## film of AlN(10-10) on SiB3(110)
r²SCAN+rVV10 with HSE06 band edges results
VBM of AlN relative to SiB3: -2.26 eV
CBM of AlN relative to SiB3: 1.19 eV

## P42/mnm GeO2(100) on P42/mnm MgH2(100)
r²SCAN+rVV10 with HSE06 band edges results
VBM of GeO2 relative to MgH2: -0.210 eV
CBM of GeO2 relative to MgH2: -1.34 eV